DFT results

rutile GeO2 (P42/mnm), interstitial F
functional: HSE06 hybrid DFT
remark: a lower state may be missing; a charge may not be stable; a further charge may be stable; this method missed its lab check
upper limit of the stable charge-state range: 1 e

thermal (plasma-free) ALD of Ru on Ru(10-15), Ru(Me-amd)2(CO)2 + SiH4 chemistry, doses: 10 Pa for 2 s then 100 Pa for 10 s, with 5 s purges, Me-amd: N,N'-dimethylacetamidinate
functional: a mean-field microkinetic model on RPBE//rev-vdW-DF2 (worse than guessing on published processes)
remark: this model missed its lab check; every site acts as a step edge in the model; the precursor already loosens a ligand as it lands; the model has no sink for the precursor's carbon, so any that stays limits growth; saturation is unsure, as dense layers rebuild the surface; unlimited, CVD-like growth from an endless supply of gas, with solid Ru2Si3 favoured
net areal density of Ru atoms added per cycle at 200 °C: 4.1 atoms/nm²

reaction Mo((CH3)3CN)(NH2)* → Mo((CH3)3CN)(NH)* + H* on Mo/N-terminated β-Mo2N(001)
functional: harmonic transition-state theory on optB88-vdW//rev-vdW-DF2
remark: the same calculation in rev-vdW-DF2 missed its lab check on barriers; the program warned about an electronic state
log10 k_fwd (s⁻¹) at 200 °C: 2.3
log10 k_fwd (s⁻¹) at 300 °C: 4.2
log10 k_fwd (s⁻¹) at 400 °C: 5.5
log10 of the reverse rate constant in s⁻¹ at 300 °C, per site at unit coverages: 2.6

antimony substituted for one titanium atom lying 4.2 Å beneath the aluminum-terminated (110) surface of gamma TiAl, indices of the four-atom cell
functional: BEEF-vdW on rescaled rev-vdW-DF2 geometries
remark: the same calculation in rev-vdW-DF2 missed its lab check on pure metals
E_form(Sb_Ti) with respect to SbH3(g) − 3/2 H2(g) and solid Ti: -0.22 eV

α-cristobalite SiO2(101) with 4.9 Q³ silanols/nm², Zr atom (in C11H24N3Zr; bonded to 3 N and 5 C, and to O of the surface) of reacted ZrCp(NMe2)3 (turned into C11H24N3Zr (with H from the slab, on O)), coverage 0.61 per nm²
functional: PBEsol ΔSCF on r2SCAN+rVV10 geometries
remark: not checked against measurements; other products may be lower; less sure for a transition metal in a compound
core-level Zr 3d5/2 binding-energy shift (relative to Zr bonded to 3 N and 5 C in gaseous ZrCp(NMe2)3): 0.95 eV

solid Hf(C12H20N)(C7H7) (C12H20N has SMILES CC(C)(C)c1ccc(C(C)(C)C)[n-]1, C7H7 has SMILES C1=CC=C[CH-]C=C1), molecular crystal, space group P21/c, 4 formula units per primitive cell, hypothetical packing copied from the Zr analogue
functional: PBE0-D4//rev-vdW-DF2
remark: the same calculation in rev-vdW-DF2 missed its lab check on differences between like compounds
magnitude of the static lattice energy (vibrations neglected): 100.7 kJ/mol
sublimation enthalpy at 298 K from the static energy with a −2RT correction: 95.8 kJ/mol
change in D4 dispersion energy on sublimation (static, gas minus crystal): 112.9 kJ/mol

hydrogenated amorphous silicon nitride (a-SiN:H, 20 at.% H, Si44N62H26 supercell), reaction Si-H + NH3 → Si-NH2 + H2 of one molecule with one Si-H bond, at one 1.49 Å bond picked for a low product, with the attacked Si bonded to 1 H and 3 N, and the leaving H to 1 Si
functional: PBE0-D3(BJ) on r2SCAN+rVV10 geometries
remark: not checked against measurements; the glass is a bond-switching model
encounter complex energy relative to the infinitely separated molecule and glass: -0.70 eV

Cu impurity in the coherent twin boundary (Σ3 [1-10](111) symmetric tilt) of FCC Ir, substituting for Ir, 3.12 solute atoms per nm²
functional: LAK + Landauer transport
remark: the same calculation in r2SCAN missed its lab check on pure metals' clean boundaries; may not be converged
Δγ_GB (specific resistance change from the clean GB): 0.224 fΩ m²
RA product: 0.323 fΩ m²
⟨R⟩, average electron reflection probability: 37.5 %
conductance per area from the Landauer formula: 1.161 ×10¹⁵ S/m²

gaseous CoCp(CO)(N2), name: carbonyl(cyclopentadienyl)(dinitrogen)cobalt
functional: B2GP-PLYP-D3(BJ)//ωB97X-D3(BJ)
remark: not checked against measurements; the double hybrid and the other functionals disagree; a ground state's spin is unsure; spin-contaminated
AIE: 7.64 eV

4H-silicon carbide, Sc–H defect pair (Sc_Si–H_i), 4H polytype, charge 0, Cs symmetry
functional: RPBE at r2SCAN's lattice
length of the defect's H-C bond: 1.093 Å

aqueous Si(OSiH3)2(OH)-OSiH3 + H3PO4 + H3O⁺ reaction (Si–O cleavage, SiO2 cluster model), 3 further explicit waters, etchant at 1 mol/L, its parts already together, associative path
functional: LC-ωPBE-D3(BJ)/SMD//B3LYP-D4
remark: this method missed its lab check
G(reactant complex) − G(separated reactants) at 25 °C: 22.3 kJ/mol
activation free energy from the separated reactants to the first transition state (Si–O bond formation) at 25 °C: 51.7 kJ/mol
Gibbs energy change from the separated reactants to the first intermediate (adduct) at 25 °C: 43.1 kJ/mol
Gibbs energy ΔG of transition state 2 (transfer of hydrogen) relative to the infinitely separated reactants at 25 °C: 64.8 kJ/mol
G_rel of intermediate 2 (adduct, 25 °C, reference: reactants at infinite separation): 61.7 kJ/mol
ΔG(INT3, adduct) vs. separated reactants at 25 °C: 56.8 kJ/mol

ZnCl* + H* → Zn* + HCl* on the Co(0001) surface
functional: RPBE//rev-vdW-DF2
remark: probably too high; only an estimate, as no saddle converged; the top lies below the separated reactants or products
activation energy relative to the separately adsorbed reactants: 1.56 eV

the reaction TaF5(g) + 39/4 SiH2Cl2(g) → TaSi2(s) + 5/4 SiF4(g) + 13/2 SiHCl3(g) + 13/2 H2(g)
functional: r2SCAN+rVV10//rev-vdW-DF2
remark: this method missed its lab check, putting depositions too far uphill
electronic contribution to the reaction energy: -3.37 eV
reaction free energy ΔG(T = 200 °C, p_i = 1 bar for each gas): -4.69 eV
reaction free energy ΔG(T = 300 °C, p_i = 1 bar for each gas): -4.91 eV
reaction free energy ΔG(T = 400 °C, p_i = 1 bar for each gas): -5.15 eV

dissociative (e,2e) reaction of gas-phase CuH yielding Cu⁺ and atomic H
functional: CCSD(T)//ωB97X-D3(BJ)
remark: not checked against measurements
0 K thermochemical threshold energy: 10.48 eV

gaseous TiCpCl3⁻, doublet, anion of: trichloro(cyclopentadienyl)titanium
functional: ωB97X-D3(BJ)
net Hirshfeld charge on the Ti atom: 0.25 e
Hirshfeld charge on the Cp ligand: -0.22 e
Hirshfeld charge on each Cl atom: -0.34 e
Hirshfeld spin population ρ_spin(Ti): 0.86
integrated spin density on the cyclopentadienyl moiety (Hirshfeld partitioning): 0.04
Hirshfeld spin population on each Cl atom: 0.03

aluminum(557) slab (Fm-3m, cubic), unreconstructed, vicinal to (111)
functional: r2SCAN+rVV10 on rescaled PBEsol geometries
remark: not checked against measurements
E_vac − E_F: 4.2 eV
measured: Al (Fm-3m): work function 4.1 eV (metal in Al-SiO2-Si contact)

COH(ads) → CO(ads) + H(ads) on Si-terminated tetragonal WSi2(112)
functional: RPBE//rev-vdW-DF2
remark: not checked against measurements
reaction energy relative to isolated adsorbed species, without coadsorbate interactions: -0.66 eV

InGaZnO4 (P2/m), N on O's site, with its cations ordered, on the O site with 2 Ga + 2 Zn neighbours at a mean 1.99 Å, net spin 2 μB at charge +1 and 1 μB at charge 0, in a metastable form at charge 0
functional: r2SCAN + one-dimensional multiphonon theory with HSE06 coupling
remark: one charge is never the lowest (negative U); other routes probably dominate; depends on where the coupling is taken; such values missed their lab check badly, and real capture can be far faster
direct multiphonon electron capture cross-section at 300 K, charge state +1: 4.3e-21 cm²

a-Si:H with C_H = 10 at.% (simulation cell: H12Si108), reaction Si-H + H2O → Si-OH + H2 of one molecule with one Si-H bond, at one 1.5 Å bond picked for a low transition state, with the attacked Si bonded to H at 1.50, Si at 2.32, Si at 2.37 and Si at 2.38 Å, and the leaving H to 1 Si, at the transition state
functional: r2SCAN+rVV10
remark: a learned potential made the glass; other bonds change too
imaginary-mode wavenumber with the rest of the host held rigid: 184 1/cm
distance of the departing hydrogen atom from the attacked silicon atom: 2.29 Å
distance between the attacked Si and the O of the molecule: 1.87 Å
separation of the migrating hydrogen from the molecule-derived oxygen: 0.99 Å
distance of the transferred hydrogen atom from the leaving hydrogen atom: 1.70 Å

*MoO(OH)Cl2 → *MoOCl2 + *OH on the Si-terminated (110) facet of Mo5Si3
functional: r2SCAN+rVV10//rev-vdW-DF2
remark: this method puts whole depositions too far uphill; a bond is so stretched that an adsorbate may be little more than its pieces
reaction energy relative to isolated adsorbed species, without coadsorbate interactions: -0.14 eV

reaction TiI4* + Si* → TiI3* + SiI* on Si-terminated C49-TiSi2(021) (axes a < c < b)
functional: optB88-vdW//rev-vdW-DF2
remark: this method puts whole depositions too far uphill; the surface itself rearranges
reaction energy relative to isolated adsorbed species, without coadsorbate interactions: -0.18 eV

bare Mo(110) surface, inhibitor layer of bis(dimethylamino)dimethylsilane (bound by SiMe2(NMe2)2 → SiC6H17N2* + ½ H2), 1.54 nm² cell
functional: optB88-vdW//r2SCAN+rVV10
remark: r2SCAN+rVV10 missed its lab check on layers' densities and losses
ΔE per molecule added, θ = 0 → 0.7 nm⁻²: -1.80 eV
ΔE per molecule added, θ = 0.7 → 1.3 nm⁻²: -1.35 eV

Heusler ZnNi2Ge
functional: PBEsol + Boltzmann transport
remark: the same calculation in r2SCAN missed its lab check; the mean free path is too short for Boltzmann transport to be reliable
intrinsic (phonon-limited) resistivity ρ at 295 K: 16.5 micro-ohm cm
intrinsic (phonon-limited) resistivity ρ at 373 K: 21.1 micro-ohm cm
intrinsic (phonon-limited) resistivity ρ at 673 K: 38.2 micro-ohm cm

amorphous multicomponent oxide with In, Ga and Zn cations in a mole ratio of 3:1:2, O atom (neighbours Zn at 1.97 Å (which has 3 O), Zn at 2.00 Å (4 O), Zn at 2.09 Å (4 O), In at 2.10 Å (5 O); 2.43 Å from the defect) at an O vacancy (charge 0; the missing O was bonded to 2 In and 2 Zn; nearest metals Zn at 1.7 Å, In at 2.0 Å, Zn at 2.3 Å, In at 2.5 Å and In at 3.2 Å), 1 eV broadening, energy scale calibrated to ZnO's measured peak
functional: r2SCAN with half a core hole
remark: such values missed their lab check; a learned potential made the glass; it may ionize in a larger cell
O K-edge XANES onset energy at σ = 0.25 Mb: 531.20 eV
centroid energy of the O K-edge absorption spectrum between 528 and 548 eV: 538.62 eV
position of the 1st of 3 absorption peaks at the O K edge: 533.8 eV
O K-edge absorption peak energy (2nd of 3 peaks): 541.6 eV
O K-edge XANES peak position (peak 3 of 3): 544.4 eV